First-principles data

When Ta6W5Al (Immm, orthorhombic) is calculated with r2SCAN, the reflectivity at 450 nm is 50 %, the reflectivity at 550 nm is 56 %, the reflectivity at 633 nm is 59 % and the reflectivity at 650 nm is 59 %.

We ran r2SCAN on Sr2Ir3ZnGe4 (P-4m2) and found that its reflectivity at 450 nm is 48 %, its reflectivity at 550 nm is 50 %, its reflectivity at 633 nm is 60 % and its reflectivity at 650 nm is 63 %.

When Sc2ZrRh3 (Cmmm, orthorhombic) is calculated with r2SCAN, the reflectivity at 450 nm is 32 %, the reflectivity at 550 nm is 40 %, the reflectivity at 633 nm is 51 % and the reflectivity at 650 nm is 52 %.

We ran r2SCAN on HfNiZn2 (Cmcm, orthorhombic) and found that its reflectivity at 450 nm is 42 %, its reflectivity at 550 nm is 48 %, its reflectivity at 633 nm is 56 % and its reflectivity at 650 nm is 58 %.

When SrLaAg10 (Pmmm, orthorhombic) is calculated with r2SCAN, the reflectivity at 450 nm is 62 %, the reflectivity at 550 nm is 72 %, the reflectivity at 633 nm is 72 % and the reflectivity at 650 nm is 73 %.

We ran r2SCAN on Zn2Ga3 (C2/m, monoclinic) and found that its reflectivity at 450 nm is 89 %, its reflectivity at 550 nm is 87 %, its reflectivity at 633 nm is 86 % and its reflectivity at 650 nm is 86 %.

When CaSnP (P4/nmm, tetragonal) is calculated with r2SCAN+rVV10, the reflectivity at 450 nm is 35 %, the reflectivity at 550 nm is 41 %, the reflectivity at 633 nm is 38 % and the reflectivity at 650 nm is 35 %.

We ran r2SCAN on Fe3GaN (R-3m, rhombohedral) and found that its reflectivity at 450 nm is 44 %, its reflectivity at 550 nm is 44 %, its reflectivity at 633 nm is 48 % and its reflectivity at 650 nm is 49 %.

When LiNb4O6 (Pmmm) is calculated with r2SCAN, the reflectivity at 450 nm is 37 %, the reflectivity at 550 nm is 41 %, the reflectivity at 633 nm is 42 % and the reflectivity at 650 nm is 41 %.

When Sc6MgIn5 (Immm, orthorhombic) is calculated with r2SCAN, the reflectivity at 450 nm is 51 %, the reflectivity at 550 nm is 55 %, the reflectivity at 633 nm is 57 % and the reflectivity at 650 nm is 58 %.

When La2Ru3RhSi4 (P-4m2, tetragonal) is calculated with r2SCAN, the reflectivity at 450 nm is 40 %, the reflectivity at 550 nm is 47 %, the reflectivity at 633 nm is 46 % and the reflectivity at 650 nm is 47 %.

We ran r2SCAN on LuNiPb (P-62m) and found that its reflectivity at 450 nm is 51 %, its reflectivity at 550 nm is 47 %, its reflectivity at 633 nm is 56 % and its reflectivity at 650 nm is 58 %.

When Zr6CoRh2 (Amm2, orthorhombic) is calculated with r2SCAN, the reflectivity at 450 nm is 54 %, the reflectivity at 550 nm is 55 %, the reflectivity at 633 nm is 58 % and the reflectivity at 650 nm is 59 %.

We ran r2SCAN on Ti4RhGa3 (P4/mmm, tetragonal) and found that its reflectivity at 450 nm is 49 %, its reflectivity at 550 nm is 55 %, its reflectivity at 633 nm is 59 % and its reflectivity at 650 nm is 59 %.

When TaNi2TeSe2 (P21/m) is calculated with r2SCAN+rVV10, the reflectivity at 450 nm is 40 %, the reflectivity at 550 nm is 38 %, the reflectivity at 633 nm is 38 % and the reflectivity at 650 nm is 38 %.

We ran r2SCAN+rVV10 on Sr3As (R-3m, rhombohedral) and found that its reflectivity at 450 nm is 18 %, its reflectivity at 550 nm is 30 %, its reflectivity at 633 nm is 28 % and its reflectivity at 650 nm is 29 %.

We ran r2SCAN on LiMgPtGe (F-43m, cubic) and found that its reflectivity at 450 nm is 33 %, its reflectivity at 550 nm is 12 %, its reflectivity at 633 nm is 51 % and its reflectivity at 650 nm is 59 %.

When Rh2CoSn (I4/mmm, tetragonal) is calculated with r2SCAN, the reflectivity at 450 nm is 51 %, the reflectivity at 550 nm is 47 %, the reflectivity at 633 nm is 50 % and the reflectivity at 650 nm is 51 %.

We ran r2SCAN on Pd3Bi2Sb (Cmcm, orthorhombic) and found that its reflectivity at 450 nm is 59 %, its reflectivity at 550 nm is 68 %, its reflectivity at 633 nm is 76 % and its reflectivity at 650 nm is 76 %.

We ran r2SCAN+rVV10 on SrPd2Bi (R-3m, rhombohedral) and found that its reflectivity at 450 nm is 31 %, its reflectivity at 550 nm is 48 %, its reflectivity at 633 nm is 55 % and its reflectivity at 650 nm is 56 %.

When SrPd2P2 (I4/mmm, tetragonal) is calculated with r2SCAN, the reflectivity at 450 nm is 40 %, the reflectivity at 550 nm is 39 %, the reflectivity at 633 nm is 43 % and the reflectivity at 650 nm is 41 %.

When dysprosium diselenide (P4/nmm, tetragonal) is calculated with r2SCAN, the reflectivity at 450 nm is 17 %, the reflectivity at 550 nm is 28 %, the reflectivity at 633 nm is 50 % and the reflectivity at 650 nm is 53 %.

When Sr2Zn3 (Cmce, orthorhombic) is calculated with r2SCAN, the reflectivity at 450 nm is 56 %, the reflectivity at 550 nm is 68 %, the reflectivity at 633 nm is 71 % and the reflectivity at 650 nm is 71 %.

We ran r2SCAN on Ca3Cu3Si (C2/m, monoclinic) and found that its reflectivity at 450 nm is 49 %, its reflectivity at 550 nm is 57 %, its reflectivity at 633 nm is 62 % and its reflectivity at 650 nm is 63 %.